According to r2SCAN meta-GGA, Pd9PtBi2 [P4/mmm] has an unscreened Drude plasma energy of 2.59 eV, a minimum principal-axis bare plasma energy ħω_p,min of 2.50 eV, a plasmonic quality factor −ε1/ε2 at 633 nm of 0.24, a solar-weighted absorptance of an optically thick sample of 33 %, a luminous transmittance of a 10 nm thick film of 17 % and a spectral extent of optical hyperbolicity of 0.00 eV. According to r2SCAN meta-GGA, Gd₂HgPb₃ [Cmmm] has a principal component of the electric field gradient at the gadolinium site of -2.34 ×10²¹ V/m², an EFG asymmetry (Gd) of 0.83, a magnitude of CQ(Gd) of 71.8 MHz and a highest pure quadrupole resonance frequency of gadolinium of 39.8 MHz.